With LAK, we obtain for PbSnSi$_{4}$CGe$_{5}$ (R3, no. 146) (biaxially strained by +2.4% in the (0001) plane) an electronic DOS in a window of about ±0.4 eV centered on the Fermi energy of 0.079 states/eV per atom.
With HSE06+D3(BJ), we obtain for Nb$_{2}$VTiS$_{8}$ (P$\bar{3}$m1, no. 164) an electronic DOS in a window of about ±0.4 eV centered on the Fermi energy of 0.339 states/eV per atom, a spin polarization ratio near the Fermi energy of 21.18 % and a maximum atom-resolved spin moment of 1.162 Bohr magnetons.
With DFT (LDA), we obtain for Ni8B3C (P422) an electronic DOS in a window of about ±0.4 eV centered on the Fermi energy of 0.624 states/eV per atom.
Calculations on Mn$_{23}$C$_{6}$ (Fm$\bar{3}$m, no. 225) (pressure: 1.5 GPa) with DFT-PBEsol (remark: doubtful) yield an electronic DOS in a window of about ±0.4 eV centered on the Fermi energy of 1.111 states/eV per atom, a spin polarization ratio near the Fermi energy of 6.73 % and a maximum atom-resolved spin moment of 1.772 Bohr magnetons.